Computed values

crystal & space group & method & result \\
\hline
trigonal Cl6 Mg1 Na1 Sc1 & P$\bar{3}$1c, No. 163 & r2SCAN+rVV10 & dE_g/dP -28.5 meV/GPa; computed ∂E$_g$/∂(ln V) 0.76 eV; computed volume deformation potential of the minimum direct band gap 0.03 eV; K 26.7 GPa \\
tetragonal ordered Mg$_{0.5}$Hg$_{0.5}$S & P$\bar{4}$m2, No. 115 & r²SCAN & dE_g/dP 44.4 meV/GPa; computed ∂E$_g$/∂(ln V) -2.61 eV; computed volume deformation potential of the minimum direct band gap -2.61 eV; K 58.8 GPa \\
monoclinic Cu1 F1 Na1 O4 S1 & C2/c, No. 15 & r²SCAN & dE_g/dP -34.7 meV/GPa; computed ∂E$_g$/∂(ln V) 1.78 eV; volume dependence of the magnetic moment, ∂ln m/∂ln V 0.06; K 51.4 GPa \\
monoclinic Li4 Mn1 O6 Pb1 & C2, No. 5 & r2SCAN+U & dE_g/dP 10.9 meV/GPa; computed ∂E$_g$/∂(ln V) -0.99 eV; computed volume deformation potential of the minimum direct band gap -1.05 eV; volume dependence of the magnetic moment, ∂ln m/∂ln V 0.19; K 90.7 GPa \\
pyrite-type nickel diselenide & Pa$\bar{3}$, No. 205 & r²SCAN & dE_g/dP -29.5 meV/GPa; computed ∂E$_g$/∂(ln V) 2.26 eV; computed volume deformation potential of the minimum direct band gap 4.34 eV; volume dependence of the magnetic moment, ∂ln m/∂ln V 0.74; K 76.6 GPa \\
triclinic NaCaB$_5$O$_6$(OH)$_6$·5H$_2$O & P$\bar{1}$, No. 2 & r2SCAN+rVV10 & dE_g/dP 115 meV/GPa; computed ∂E$_g$/∂(ln V) -4.96 eV; computed volume deformation potential of the minimum direct band gap -5.42 eV; K 43.0 GPa \\
CuInSnSe4 & I-4 & r2SCAN+rVV10 & dE_g/dP -19.7 meV/GPa; computed ∂E$_g$/∂(ln V) 0.72 eV; computed volume deformation potential of the minimum direct band gap 0.72 eV; K 36.6 GPa \\
willemite (zinc orthosilicate) & - & r²SCAN & dE_g/dP 33.1 meV/GPa; computed ∂E$_g$/∂(ln V) -4.54 eV; computed volume deformation potential of the minimum direct band gap -4.54 eV; K 137 GPa \\